DFT results

Within LAK on r²SCAN geometries, an O atom (bonded to 2 In and 1 Zn; 3.83 Å from the defect) at interstitial H (charge -1; as a hydroxyl; nearest metals Zn at 2.4 Å, Zn at 2.4 Å, Ga at 2.7 Å, In at 3.0 Å and Zn at 3.4 Å) in low-density amorphous InGaZnO4 (5.24 g/cm³) (remark: such values missed their lab check; a learned potential made the glass; metals trap two of the electrons, and in HSE06 such forms are almost never as stable as charge +1; includes a lasting rearrangement of the glass) is found to have a ¹⁷O quadrupolar coupling constant C_Q of 4.01 MHz.